DFT results

| Crystal | Symmetry | Case | Functional | Result |
|---|---|---|---|---|
| monoclinic N6S5 | C2/c, #15 | H interstitial | the study of a defect (r²SCAN+rVV10, against HSE06's band edges) | defect's formation energy in mid-gap, under the growth that favours it 0.31 eV |
| Mg4ZnSe5 | R3m | Cu on Zn's site | the study of a defect (r²SCAN+rVV10, against HSE06's band edges, with one trapped carrier's self-interaction removed) | defect's formation energy in mid-gap, under the growth that favours it 0.22 eV |
| ReTe2 | P-1 | interstitial Mn | the study of a defect (r²SCAN+rVV10, against HSE06's band edges) | defect's formation energy in mid-gap, under the growth that favours it 2.20 eV; interstitial's formation energy in mid-gap, from its element 1.31 eV |
| monoclinic KSi2P3 | C2/c, #15 | Al replacing Si | the study of a defect (r²SCAN, against HSE06's band edges) | defect's formation energy in mid-gap, under the growth that favours it 0.54 eV |
| monoclinic Be2Si2As3P | C2, #5 | Ge replacing As | the study of a defect (r²SCAN, against HSE06's band edges) | defect's formation energy in mid-gap, under the growth that favours it 0.87 eV |
| tetragonal Al2CTe | I-42d, #122 | Mg interstitial | the study of a defect (r²SCAN, against HSE06's band edges) | defect's formation energy in mid-gap, under the growth that favours it 2.19 eV; interstitial's formation energy in mid-gap, from its element 0.91 eV |
| orthorhombic Ta3N5 | Cmcm, #63 | S interstitial | the study of a defect (r²SCAN, against HSE06's band edges) | defect's formation energy in mid-gap, under the growth that favours it 2.69 eV; interstitial's formation energy in mid-gap, from its element 1.71 eV |
| orthorhombic Sr2Al6O11 | Pnnm, #58 | Cu interstitial | the study of a defect (r²SCAN, against HSE06's band edges) | defect's formation energy in mid-gap, under the growth that favours it 1.89 eV; mid-gap cost of interstitial Cu from its element 1.89 eV |
| orthorhombic CdZn4Te4Se | Imm2, #44 | Al replacing Zn | the study of a defect (r²SCAN+rVV10, against HSE06's band edges) | defect's formation energy in mid-gap, under the growth that favours it 0.25 eV |
| kawazulite (Bi2Te2Se) | - | Pd interstitial | the study of a defect (r²SCAN+rVV10, against HSE06's band edges) | defect's formation energy in mid-gap, under the growth that favours it 0.95 eV; interstitial's formation energy in mid-gap, from its element 0.47 eV |
| orthorhombic MgHg2S3 | Imm2, #44 | C interstitial | the study of a defect (r²SCAN+rVV10, against HSE06's band edges, with one trapped carrier's self-interaction removed) | defect's formation energy in mid-gap, under the growth that favours it 3.32 eV; interstitial's formation energy in mid-gap, from its element 3.32 eV |
| monoclinic Ag2CdSiTeS3 | Cm, #8 | Si-on-Te antisite | the study of a defect (r²SCAN, against HSE06's band edges) | defect's formation energy in mid-gap, under the growth that favours it 2.33 eV |
| Li5TaO5 | C2/m | Rh on Ta's site | the study of a defect (r²SCAN, against HSE06's band edges) | defect's formation energy in mid-gap, under the growth that favours it -0.21 eV |
| triclinic Sc4Hf3O12 | P-1, #2 | Co replacing Sc | the study of a defect (r²SCAN, against HSE06's band edges) | defect's formation energy in mid-gap, under the growth that favours it 0.46 eV |
| SiSe2 | Ibam | As on Se's site | the study of a defect (r²SCAN+rVV10, against HSE06's band edges) | defect's formation energy in mid-gap, under the growth that favours it 1.12 eV |
| monoclinic Sb2AsS2 | C2/m, #12 | O interstitial | the study of a defect (r²SCAN+rVV10, against HSE06's band edges) | defect's formation energy in mid-gap, under the growth that favours it 1.13 eV; interstitial's formation energy in mid-gap, from its element -1.25 eV |